Computed values

- elementary step HCN* → CH* + N* on N-covered Ru(0001) with 5.9 preadsorbed N atoms per nm², surface cell area 1.02 nm²: r2SCAN+rVV10//rev-vdW-DF2 (remark: not checked against measurements) ΔE of reaction with adsorbates at infinite separation -0.33 eV
- polar orthorhombic ZrO2 (space group 29) with cation-site Ca at 3.12% and compensating O vacancies on 1.56% of the O sublattice, 0 GPa, one Zr31CaO63 quasirandom supercell, spatially uniform +P to −P switching, cross-plane oxygen motion through Pbcm: DFT (r2SCAN) (remark: the same calculation in r2SCAN+rVV10 missed its lab check; real films switch at far lower fields) E_c,int from the path's maximum slope, forward direction 15.5 MV/cm, backward-switching intrinsic E_c, from the steepest gradient of the energy–polarization path 15.4 MV/cm
- reaction Al(dmap)Cl* → Al(dmap)* + Cl* on Al-terminated θ-CuAl2(001), dmap: 1-dimethylamino-2-propoxide: RPBE//rev-vdW-DF2 (remark: the surface itself rearranges; an earlier saddle may be higher) barrier height from the adsorbed reactant to the transition state 0.52 eV
- O at the asymmetric 35.4° grain boundary (1 -4 1)/(-11 -4 5) (Σ27) in fcc Cu, lowest arrangement found, 9.83 solute atoms per nm²: DFT (r2SCAN) (remark: the solute changed the boundary's structure; a lower structure may exist) d_min(O-Cu) 1.84 Å, average atoms-in-molecules (AIM) charge of the O solutes -1.11 e, mean Voronoi cell volume of solute O 10.2 Å3
- rutile-phase TiO2 doped substitutionally with 1 Pb in place of Ti and interstitially with 2 H per 8 formula units, minimum-energy configuration among those examined, no residual stress, sp. gr. Cm: r2SCAN+rVV10 (remark: not checked against measurements) O character of the VBM 0.53, Pb character of the VBM 0.31, Ti character of the VBM 0.16, Ti contribution to the conduction band minimum 0.96
- HfSi(210) surface reaction Si2H6* → SiH3SiH2* + H* (Si-terminated slab, cell edges b < c < a): harmonic transition-state theory on rev-vdW-DF2 (remark: this method missed its lab check on barriers) lg(k_fwd/s⁻¹) at 200 °C 11.4, lg(k_fwd/s⁻¹) at 300 °C 11.8, lg(k_fwd/s⁻¹) at 400 °C 12.0, 300 °C reverse rate constant per site at unit coverages, log10(k/s⁻¹) 7.5, log10 of the reactive sticking probability at 300 °C 0.0
- 4H-silicon carbide (space group P6_3mc), substitutional W on the Si site, 4H polytype, charge -1, spin 3/2, on the hexagonal site of Si, about C3v symmetry, nucleus: Si with 4 C at 1.85 to 1.90 Å, 3.13 Å from the atom with the most spin, mean of 3 alike: hybrid DFT (HSE06) (remark: the isotropic part lacks core polarization) weakest principal silicon-29 hyperfine coupling -7.06 MHz, median-magnitude eigenvalue of A(²⁹Si) -7.10 MHz, silicon-29 hyperfine interaction along the principal axis of strongest coupling -9.07 MHz
- adlayer of NO on Al-terminated γ-TiAl(110), surface cell area 1.37 nm²: r2SCAN+rVV10//rev-vdW-DF2 (remark: not checked against measurements; at best metastable in rev-vdW-DF2; the slab's lower magnetic state isn't used) average adsorption energy per adsorbate at a coverage of 4.4 nm⁻² (negative if bound) -3.50 eV
- Si–N bond cleavage in Si(NH2)2(OH)-NHSiH3 (a silicon nitride cluster model) by OH⁻ with N(CH3)4⁺ in aqueous solution, extra explicit H2O: 3, etchant: 1 mol/L, preassociated, mechanism: associative: ωB97M-V/C-PCM//B3LYP-D4 (remark: this method missed its lab check; the change with temperature is unreliable; ωB97M-V's Si-N barriers are far below those from measured etch rates) log10(k_Eyring/s⁻¹) per bond at 80 °C with 1 mol/L pre-associated etchant 2.8
- hydroxylated monoclinic HfO2(-111), with 2.3 terminal OH and 2.3 bridging OH per nm², C atom (bonded to H and 2 C) of intact adsorbed acetylacetone (enol), coverage 0.76 per nm²: r2SCAN+rVV10 (remark: at best metastable, as a reacted form is lower; a bond of the surface opens) bond length d(C-H) 1.08 Å, minimum bond distance r_min(C–C) 1.35 Å, maximum C–C bond length 1.51 Å, Δz above the uppermost heavy atom of the adsorbate-free surface 1.8 Å
- bare C54-TiSi2(001), Al atom (bonded to 3 C, and to Si and Ti of the surface) of intact adsorbed AlEt3, coverage 0.64 per nm²: RPBE ΔSCF on r2SCAN+rVV10 geometries (remark: its lab check passed, but had no case like this; the thin slab distorts; the surface is metastable, as it has a lower form; its calibration, in a metal, may not carry over) BE(Al 2p3/2) relative to the Fermi edge with single-line experimental calibration 72.40 eV
- bare Si(100), with buckled dimers (p(2×2)), reaction SiHCl3 → SiHCl2* + Cl*, 1.18 nm² cell: rev-vdW-DF2//r2SCAN+rVV10 (remark: not checked against measurements) ΔE_rxn (separated reactants → adsorbed products) -2.30 eV
- tetragonal P42/nmc Hf0.5Zr0.5O2 with Mg substituting 9.38% of the cation sites and charge-compensating vacancies on 4.69% of the O sites, fully relaxed, single Zr15Hf14Mg3O61 SQS: r2SCAN+rVV10 (remark: this method missed its lab check) relative energy with respect to the ferroelectric Pca2_1 phase -17.1 meV per formula unit
- one Ag atom on a free-standing 1H-WS2 sheet with an isolated W vacancy: RPBE on r2SCAN+rVV10 geometries (remark: not checked against measurements; leaving the opening costs more) through-sheet diffusion barrier from where the atom lands 0.02 eV
- polar orthorhombic (Pca21) Hf0.5Zr0.5O2 with Y on 3.12% of the cation sites, Ga on 3.12% of the cation sites and compensating vacancies on 1.56% of the O sites, stress-free, one quasi-random Hf15Zr15YGaO63 cell: hybrid DFT (HSE06) (remark: not checked against measurements) ⟨ε_∞⟩ 4.49
- bare W(110) surface, inhibitor layer of butanethiol (bound by BuSH → C4H9* + S* + ½ H2), 1.48 nm² supercell: rev-vdW-DF2//r2SCAN+rVV10 (remark: r2SCAN+rVV10 missed its lab check on layers' densities and losses; the first product reacted further; this form may be reached only by further steps) reaction energy per added molecule from 0 to 0.7 per nm² -4.04 eV, reaction energy per added molecule from 0.7 to 1.3 per nm² -4.24 eV, reaction energy per added molecule from 1.3 to 2 per nm² -4.18 eV, reaction energy per added molecule from 2 to 2.7 per nm² -3.53 eV
- nickel monoaluminide (space group Pm-3m), substitutional Co on the Al site: DFT (r2SCAN) net Bader charge of cobalt 0.14 e, Co magnetic moment 1.92 Bohr magnetons, relaxation volume ΔV_rel -1.2 Å3, shortest Co-Ni interatomic distance 2.48 Å, shortest Co-Al interatomic distance 2.84 Å
- monoclinic (P21/c) Hf0.5Zr0.5O2 with Si on 6.25% of the cation sites and uncompensated vacancies on 3.12% of the O sites, stress-free, one quasi-random Hf15Zr15Si2O62 cell: r2SCAN+rVV10 mass density ρ 7.697 g/cm3, effective polar phonon frequency 345 cm⁻¹
- wurtzite-type AlN with neodymium substituted on 8.33% of the cation sites, fully relaxed, single Al44Nd4N48 SQS: DFT (LDA) static k value perpendicular to the c-axis at fixed strain 9.25, ε_zz (static, z ∥ c) at constant strain 11.06
- HCl adsorbed on β-Si3N4(10-10) with 4.5 NH2 and 4.5 NH per nm², coverage 0.76 per nm², intact: CCSD(T)-corrected RPA+rSE//r2SCAN+rVV10 (remark: not checked against measurements; at best metastable, as a reacted form is lower in r2SCAN+rVV10) E_ad (negative values indicate attraction to the surface) -0.19 eV
- hafnium (space group P6_3/mmc), Cd_Hf at the (0001) I2 stacking fault: DFT (r2SCAN) nearest-neighbor distance of Cd on the site nearest the fault plane 3.166 Å, nearest-neighbor distance of Cd far from the fault 3.134 Å, relaxation volume far from the fault -2.4 Å3
- a-InGaZnO4 (cooling rate 3 K/ps), Zn atom (bonded to 4 O; 3.44 Å from the defect) at an O vacancy (charge +2; the missing O was bonded to 1 In, 2 Ga and 1 Zn; nearest metals In at 2.2 Å, Zn at 2.4 Å, Ga at 2.5 Å, Ga at 2.8 Å and In at 3.1 Å): DFT (r2SCAN) (remark: such values missed their lab check; a learned potential made the glass; the sign means little, as η is near 1) QCC C_Q for Zn-67 31.5 MHz, η_Q 0.90
- the reaction CH3I* → CH3* + I* on Si-terminated tetragonal WSi2(112): r2SCAN+rVV10//rev-vdW-DF2 (remark: not checked against measurements) ΔE of reaction with adsorbates at infinite separation -2.40 eV
- wurtzite-type Al0.67Sc0.33N with lutetium substituted on 12.5% of the cation sites, fully relaxed, single Al26Sc16Lu6N48 SQS: DFT (PBEsol) static k value perpendicular to the c-axis at fixed strain 10.57, ε_zz (static, z ∥ c) at constant strain 16.21